Simulation summary

Formula	Symmetry	Case	Functional	Remark	Result
rutile VO2	P42/mnm	+1.5% uniaxial strain along [110], other dimensions held	DFT (PBEsol)	-	magnetization M 0.33 μB/atom
C₁₁H₁₇NO₃	P1, triclinic	-	rVV10	doubtful: the cell isn't fully relaxed	calculated band gap 4.22 eV
Zn₃AgPt₄	I4/mmm, tetragonal	-	SevenNet-l3i5 (machine-learned potential)	-	elastic tensor component C44 48.28 GPa; Hill-averaged Poisson ratio 0.392; longitudinal sound speed in the polycrystalline material 4.005 km s⁻¹; transverse wave speed c_T in a polycrystalline solid 1.688 km s⁻¹; θ_D from the mean sound velocity 229.4 K
InFe₅Mn₂	I4/mmm, tetragonal	-	optB88-vdW	-	mean density of states in a window of roughly ±0.2 eV centred on E_F 1.304 states/eV per atom; spin polarisation near the Fermi level 16.17 %; largest local magnetic moment (spin contribution) 2.472 μB
Cu₉MnNb₂	P4/mmm, tetragonal	on the lattice of Nb2MnPt9	DFT (PBEsol)	-	mean density of states in a window of roughly ±0.4 eV centred on E_F 1.214 states/eV per atom; spin polarisation near the Fermi level -13.92 %; largest local magnetic moment (spin contribution) 4.151 μB
L12 Cu₃Pt	-	+3% uniaxial strain along [110]	MEAM (force field)	-	strain energy per atom 4.093 meV atom⁻¹; uniaxial stress (+ tensile, − compressive) 3.225 GPa
NbSe	P4/nmm	-	DFT (LDA)	doubtful: it relaxed to a cell whose proportions differ from the given one's by over 8%	mean density of states in a window of roughly ±0.2 eV centred on E_F 0.792 states/eV per atom; average Fermi velocity 4.094 10⁵ m/s
Pt₂Si₃	P3̄m1, trigonal	-	DFT (LDA)	-	mean density of states in a window of roughly ±0.2 eV centred on E_F 0.448 states/eV per atom
HgAu₂SiSe₄	Pmn2₁, orthorhombic	-	hybrid DFT (HSE06)	-	calculated band gap 1.35 eV
Ba2Li3Se2Te2	I4/mmm	-	hybrid DFT (HSE06)	-	mean density of states in a window of roughly ±0.2 eV centred on E_F 0.134 states/eV per atom
Ru8Ga	I4/mmm	-	GAM	-	formation enthalpy -0.04 eV atom⁻¹
BaSiAs₂O₈	C2/m, monoclinic	-	hybrid DFT (HSE06)	-	mean distance between the arsenic site and the 4 closest atoms 1.688 Å
AlGa₄InN₆	P3, trigonal	-1.5% uniaxial strain along [0001], other dimensions held	HSE06+BSE	-	589 nm reflectivity 17.95 %; index of refraction n for 589 nm light 2.470
TaScN₂O	P4mm, tetragonal	-	BEEF-vdW	-	formation enthalpy -1.74 eV atom⁻¹
AgAuF₆	P312, trigonal	-	r2SCAN50	-	calculated band gap 3.66 eV
CdPb₃S₃Se	R3m, rhombohedral	-	PET-OMAD-S (machine-learned potential)	-	elastic tensor component C44 35.80 GPa; Hill-averaged Poisson ratio 0.314; longitudinal sound speed in the polycrystalline material 3.425 km s⁻¹; transverse wave speed c_T in a polycrystalline solid 1.783 km s⁻¹; θ_D from the mean sound velocity 203.9 K
Y₂Sb	P4/nmm, tetragonal	-	rMS-RPBEl	-	formation enthalpy -0.88 eV atom⁻¹
211 MAX phase AlNb₂C	-	-	rSCAN	-	mean density of states in a window of roughly ±0.2 eV centred on E_F 0.373 states/eV per atom
GeSi₅	C222, orthorhombic	-1.5% biaxial strain in the (001) plane	DFT (r2SCAN)	-	average electron effective mass 0.34 mₑ
SnPtS4	C2/m	on the lattice of SnPtSe4	hybrid DFT (HSE06)	-	calculated E_g (direct) 2.232 eV
B5N3As2	Cm	-1% biaxial strain in the (001) plane	GFN1-xTB (tight binding)	-	mean atomic volume 8.5 Å³/atom
ordered Sn₀.₇₅Ge₀.₂₅O₂	Pmmm, orthorhombic	-1% biaxial strain in the (010) plane	DFT (r2SCAN)	-	direction-averaged hole mass m_h (harmonic mean) 1.529 mₑ; strain energy per atom 4.368 meV atom⁻¹; direction-averaged in-plane stress σ_ip (positive for tension) -5.712 GPa
ordered Sr₀.₅Ca₀.₅IrO₃	C2/m, monoclinic	-	DFT (r2SCAN)	-	longitudinal sound speed in the polycrystalline material 5.748 km s⁻¹; transverse wave speed c_T in a polycrystalline solid 3.085 km s⁻¹; θ_D from the mean sound velocity 450.4 K
InCuCl₄	C2/m, monoclinic	-	PBE0	-	calculated band gap 2.31 eV
ordered La₂Si₀.₅Ge₀.₅Br₂	P2/m, monoclinic	-	HSE06+D3	-	mean atomic volume 33.8 Å³/atom
MnZr₂S₄	Fd3̄m, cubic	spins ferromagnetic	DFT (r2SCAN)	-	mean density of states in a window of roughly ±0.4 eV centred on E_F 0.481 states/eV per atom; spin polarisation near the Fermi level -16.34 %; largest local magnetic moment (spin contribution) 3.964 μB
Co₄WTa	P3̄m1, trigonal	-	EAM (force field)	-	B_0 207 GPa
MgCdCo2Ni2In2	P-4m2	at 6 GPa	DFT (r2SCAN)	-	mean density of states in a window of roughly ±0.2 eV centred on E_F 0.487 states/eV per atom; spin polarisation near the Fermi level -22.98 %; largest local magnetic moment (spin contribution) 1.442 μB
MnPb₂O₃	P3̄m1, trigonal	-	DFT (PBEsol)	-	magnetization M 0.65 μB/atom
Ni₃Fe₄Pt	C2, monoclinic	+3% uniaxial strain along [100]	hybrid DFT (HSE06)	-	magnetization M 1.87 μB/atom
ZnPbMg₂S₄	P3m1, trigonal	-	DFT (r2SCAN)	-	formation enthalpy -1.14 eV atom⁻¹
ReWNb₂S₈	Pm, monoclinic	-	SG4	doubtful: it includes the strain energy of another functional's geometry	formation enthalpy -0.96 eV atom⁻¹